Calculated properties

* Ga2PdLi (Fm-3m), neutral Li vacancy, 32-atom supercell, referenced to the pure elements: r2SCAN formation energy 0.6 eV
* HfNbN2 (P3m1), neutral Nb vacancy, 36-atom cell, from the pure elements: SevenNet-0 (machine-learned potential) formation energy 1.6 eV